Simulation summary

CrIrSb₄C₆O₆F₂₆ (P1); r2SCAN+rVV10; bulk elastic modulus: 12 GPa
Mg-Ga compound Mg₇Ga (P6̄m2); DFT (r2SCAN); bulk elastic modulus: 42 GPa
Hg₈Zn₃MoTe₁₂ (mercury zinc molybdenum telluride) (P1); r2SCAN+rVV10; bulk elastic modulus: 42 GPa
MgCoSi₂ (magnesium cobalt silicide) (Cmcm); DFT (r2SCAN); bulk elastic modulus: 117 GPa
Ho₂TeSe₂ (Fddd); r2SCAN+rVV10; bulk elastic modulus: 46 GPa
Hf₃SnN (hafnium tin nitride) (Cmcm); DFT (LDA); bulk elastic modulus: 162 GPa
orthorhombic DyCrO₃; r2SCAN+rVV10; bulk elastic modulus: 218 GPa
AgCdAlTe₃ (silver cadmium aluminum telluride) (Cm); r2SCAN+rVV10; bulk elastic modulus: 47 GPa
Ca7PtSn16O32 (P1); DFT (r2SCAN); bulk elastic modulus: 77 GPa
K₂Pb₂Ge₂O₇ (P3̄); DFT (r2SCAN); bulk elastic modulus: 44 GPa
Hf-Mo-Al compound HfMoAl (Imma); DFT (r2SCAN); bulk elastic modulus: 163 GPa
Pb-Bi compound Pb₄Bi (R3̄m); DFT (r2SCAN); bulk elastic modulus: 46 GPa